{"compound": "hexagonal BN", "system": "Nb-for-B substitution", "method": "DD-RSH-CAM", "full width at half maximum of the emission band at 300 K for hole capture at charge 0 [eV]": 0.59}
{"compound": "B3 AlP", "system": "As-for-Al substitution", "method": "DD-RSH-CAM", "PL band width W(300 K) for electron capture by the +2 state [eV]": 0.31}
{"compound": "3C-SiC", "system": "Na-for-Si substitution", "method": "DD-RSH-CAM", "full width at half maximum of the emission band at 300 K for hole capture at charge -1 [eV]": 0.40}
{"compound": "AlN", "system": "Ca-for-Al substitution", "method": "HSE06", "remark": "a lower state may be missing; not checked against measurements", "PL band width W(300 K) for electron capture by the 0 state [eV]": 0.59}
{"compound": "α-Si3N4", "system": "Ir-for-Si substitution, Wyckoff 6c, CN = 4 (N), d_avg = 1.74 Å", "method": "DD-RSH-CAM", "full width at half maximum of the emission band at 300 K for hole capture at charge -1 [eV]": 0.66}
{"compound": "diamond (C)", "system": "substitutional Ru", "method": "HSE06", "full width at half maximum of the emission band at 300 K for hole capture at charge -1 [eV]": 0.43}
{"compound": "ZnSe", "system": "Si-for-Se substitution", "method": "DD-RSH-CAM", "full width at half maximum of the emission band at 300 K for hole capture at charge -1 [eV]": 0.36}
{"compound": "ZnInGaO4", "space_group": "R3m", "system": "Pt-for-Zn substitution", "method": "HSE06", "PL band width W(300 K) for electron capture by the +2 state [eV]": 0.67}
{"compound": "2H-MoSe2", "space_group": "P63/mmc", "system": "F-for-Se substitution", "method": "HSE06", "remark": "this method missed its lab check on levels", "PL band width W(300 K) for electron capture by the +1 state [eV]": 0.32}
{"compound": "ZnTe", "system": "Ru interstitial defect", "method": "DD-RSH-CAM", "remark": "a lower state may be missing; this method missed its lab check on levels", "PL band width W(300 K) for electron capture by the +1 state [eV]": 0.26}
{"compound": "ferroelectric LiTaO3", "space_group": "R3c", "system": "interstitial W", "method": "HSE06", "remark": "a lower state may be missing; an unsure finite-size correction; the guest may have taken a host atom's site; this method missed its lab check on levels", "full width at half maximum of the emission band at 300 K for hole capture at charge +5 [eV]": 0.76}
{"compound": "ferroelectric LiNbO3", "system": "Y-for-Li substitution", "method": "DD-RSH-CAM", "full width at half maximum of the emission band at 300 K for hole capture at charge +1 [eV]": 0.65}
{"compound": "alpha-quartz GeO2", "space_group": "P3121", "system": "P-for-O substitution", "method": "HSE06", "remark": "not checked against measurements", "full width at half maximum of the emission band at 300 K for hole capture at charge -1 [eV]": 0.66}
{"compound": "ordered Ga0.125Al0.875N", "space_group": "Cm", "system": "Na-for-Al substitution, ordered alloy, Wyckoff position 2a, coordinated by 4 N at an average distance of 1.90 Å", "method": "DD-RSH-CAM", "remark": "a lower state may be missing", "PL band width W(300 K) for electron capture by the -1 state [eV]": 0.58}
{"compound": "MgO", "system": "S-for-O substitution", "method": "DD-RSH-CAM", "PL band width W(300 K) for electron capture by the +1 state [eV]": 0.72}
{"compound": "cubic BP", "system": "Y-for-B substitution", "method": "DD-RSH-CAM", "PL band width W(300 K) for electron capture by the +1 state [eV]": 0.23}
{"compound": "InP", "system": "Sr-for-In substitution", "method": "DD-RSH-CAM", "remark": "a charge may not be stable; this method missed its lab check on levels", "PL band width W(300 K) for electron capture by the 0 state [eV]": 0.32}
{"compound": "ZnO", "system": "Na-for-Zn substitution", "method": "DD-RSH-CAM", "remark": "not converged with the cell's size; a lower state may be missing; this method missed its lab check on levels", "PL band width W(300 K) for electron capture by the 0 state [eV]": 0.62}
{"compound": "zinc-blende Ge0.5Si0.5", "system": "C interstitial defect", "method": "DD-RSH-CAM", "remark": "a lower state may be missing; this method missed its lab check on levels", "PL band width W(300 K) for electron capture by the +1 state [eV]": 0.23}
{"compound": "tetragonal PbTiO3", "space_group": "P4mm", "system": "interstitial Al", "method": "DD-RSH-CAM", "remark": "a lower state may be missing; this method missed its lab check on levels", "full width at half maximum of the emission band at 300 K for hole capture at charge +2 [eV]": 0.76}
{"compound": "YAG (Y3Al5O12)", "system": "B-for-Al substitution, at the 24d position, 4 × O at ⟨d⟩ = 1.77 Å", "method": "HSE06", "remark": "a charge may not be stable", "PL band width W(300 K) for electron capture by the +1 state [eV]": 0.94}
{"compound": "tetragonal ZrO2", "system": "Na interstitial defect", "method": "HSE06", "remark": "a lower state may be missing; this method missed its lab check on levels", "full width at half maximum of the emission band at 300 K for hole capture at charge 0 [eV]": 0.63}
{"compound": "YAl3N4", "space_group": "Cm", "system": "Ta-for-Y substitution, ordered phase of the alloy", "method": "HSE06", "full width at half maximum of the emission band at 300 K for hole capture at charge +1 [eV]": 0.63}
{"compound": "rutile SnO2", "space_group": "P42/mnm", "system": "Si on Sn's site", "method": "HSE06", "PL band width W(300 K) for electron capture by the +1 state [eV]": 0.71}
{"compound": "ordered Hf0.5Zr0.5O2", "space_group": "Cmmm", "system": "Ge-for-Hf substitution", "method": "DD-RSH-CAM", "PL band width W(300 K) for electron capture by the +1 state [eV]": 0.79}
{"compound": "2H-WSe2", "space_group": "P63/mmc", "system": "interstitial H", "method": "DD-RSH-CAM", "remark": "not checked against measurements", "full width at half maximum of the emission band at 300 K for hole capture at charge 0 [eV]": 0.30}
{"compound": "ordered In0.75Al0.25As", "space_group": "P-43m", "system": "Ru-for-In substitution, ordered phase of the alloy", "method": "DD-RSH-CAM", "remark": "a lower state may be missing", "full width at half maximum of the emission band at 300 K for hole capture at charge 0 [eV]": 0.28}
{"compound": "β-Ga2O3", "space_group": "C2/m", "system": "Ir on Ga's site, on the 4i site with 6 O neighbours at a mean 2.00 Å", "method": "DD-RSH-CAM", "full width at half maximum of the emission band at 300 K for hole capture at charge 0 [eV]": 0.62}
{"compound": "zinc-blende AlAs", "space_group": "F-43m", "system": "Ag on Al's site", "method": "HSE06", "remark": "may be too deep", "PL band width W(300 K) for electron capture by the -1 state [eV]": 0.24}
{"compound": "AlSb", "system": "W interstitial defect", "method": "DD-RSH-CAM", "remark": "a lower state may be missing; a less sure level; this method missed its lab check on levels", "PL band width W(300 K) for electron capture by the +1 state [eV]": 0.21}
{"compound": "rhombohedral BaTiO3", "system": "Al interstitial defect", "method": "DD-RSH-CAM", "remark": "a lower state may be missing; this method missed its lab check on levels", "full width at half maximum of the emission band at 300 K for hole capture at charge +2 [eV]": 0.81}
{"compound": "zircon-type HfSiO4", "system": "Ta-for-Hf substitution", "method": "HSE06", "remark": "this method missed its lab check on levels", "full width at half maximum of the emission band at 300 K for hole capture at charge 0 [eV]": 0.71}